Computed values

## cobalt nickel oxide CoNiO2 (R-3m), F atom occupying an O lattice site (FO), 12.5% F doping
DFT-PBEsol results
remark: not the ground state
unit-cell parameter a: 2.882 Å
unit-cell parameter c: 15.29 Å
mean dopant-site bond length (CN = 6): 2.242 Å
relative change in mean atomic volume: 3.866 %

## AgCuIn4 (I422), (100) surface, 10.2 Å film
DFT-r2SCAN results
average DOS within approximately ±0.2 eV of the Fermi level: 0.415 states/eV per atom

## thallium bismuth telluride (TlBiTe2) (R-3m), (11-20) surface plane, 9.0 Å thick film
MS2 results
remark: doubtful: it includes the strain energy of another functional's geometry
γ_surf: 0.3 J m-2

## tin germanide SnGe (P3m1), Mn atom occupying a Sn lattice site (MnSn) (site 3 of 4), substitution level 1/16
rev-vdW-DF2 results
remark: doubtful: the moment doesn't fit the electron count, so bands are partly filled on this k-mesh
calculated energy gap between occupied and unoccupied states: 0.000 eV

## NbMoN2 (P-6m2)
DFT-PBE results
remark: doubtful: it includes the strain energy of another functional's geometry
E_form: -0.6 eV/atom

## HfZr2N3 (I4/mmm), (001) surface, 13.8 Å film
DFT-PBE results
calculated E_gap: 0.0 eV

## Al3AsInSb3 (R3m)
DFT-PBEsol results
E_form: -0.1 eV/atom

## intermetallic CuAl7 (R-3m), (11-20) surface plane, 7.1 Å thick film
DFT (LDA) results
calculated E_gap: 0.0 eV

## AgCl6CsKSc (F-43m), Mg atom occupying an Ag lattice site (MgAg), substitution level 1/4
DFT-PBE results
total spin magnetic moment of the cell: 1 Bohr magnetons
largest local spin magnetic moment μ_spin: 0.248 Bohr magnetons

## magnesium manganese oxide Mg3MnO4 (C2/m)
DFT-PBE results
largest local spin magnetic moment μ_spin: 4.369 Bohr magnetons

## intermetallic LaAu2, film, in (110) orientation,, ~8 Å thick, outermost Au replaced by Pd
DFT-r2SCAN results
average DOS within approximately ±0.2 eV of the Fermi level: 0.575 states/eV per atom

## AlAs2Ga2P (P3m1), neutral As-on-Ga antisite (AsGa) (next to 4 As), 24 atoms per supercell, pure elements as reference
DFT (LDA) results
remark: doubtful: it includes the strain energy of another functional's geometry
ΔEf: 2.0 eV

## InGa2AlSb4 (P3m1), (11-20) surface, 4.4 Å film
DFT (LDA) results
remark: doubtful: it includes the strain energy of another functional's geometry
γ_surf: 0.5 J m-2

## magnesium cadmium zinc oxide MgCdZnO3 (P3m1), Bi atom occupying a Mg lattice site (BiMg), doped at 1 in 4, biaxially strained by -1% in the (0001) plane
PBE+D3 results
remark: doubtful: it includes the strain energy of another functional's geometry
ΔE_sub: 6.0 eV

## HfGeO4 (I41/a)
HSE06@PBE results
calculated minimum direct band gap: 6.318 eV

## copper indium aluminum selenide Cu2InAlSe4 (P-3m1), (11-20) surface plane, 7.9 Å thick film
DFT (LDA) results
valence band maximum below the vacuum level: 5.8 eV

## SnBiSbTe4 (P21/m)
DFT (LDA) results
remark: without LO-TO splitting
maximum zone-center phonon frequency (no LO-TO splitting): 154 cm-1

## Ge2SiC (P-4m2), Al substituting for Si, 1 in 8
DFT-r2SCAN results
average DOS within approximately ±0.4 eV of the Fermi level: 0.141 states/eV per atom

## GeSc2Te4 (I-4m2), (1 0 0) surface plane, 5.8 Å thick film
DFT (LDA) results
γ_surf: 0.3 J m-2

## Ge2SbScSe5 (P3m1), two-dimensional crystal, 1 monolayer
rev-vdW-DF2 results
remark: doubtful
electron affinity: 5.6 eV

## AlAsGaN (P3m1)
DFT-PBEsol results
average DOS within approximately ±0.2 eV of the Fermi level: 0.150 states/eV per atom

## lanthanum ruthenium indium silicide La2Ru6InSi3 (Pmm2), Lu atom occupying a La lattice site (LuLa) (next to 2 In, 2 La, 12 Ru and 4 Si), substitution level 1/4
DFT-PBEsol results
average DOS within approximately ±0.4 eV of the Fermi level: 0.855 states/eV per atom

## gold chromium sulfide AuCrS2 (R-3m), (11-20) surface plane, 7.1 Å thick film
DFT-PBE results
net magnetic moment μ: 0.8 Bohr magnetons per atom

## lanthanum hexaboride (LaB6) (Pm-3m)
DFT-PBEsol results
E_form: -0.6 eV/atom
measured: formation enthalpy -400.4 kJ/mol (298 K, solution calorimetry in Pt)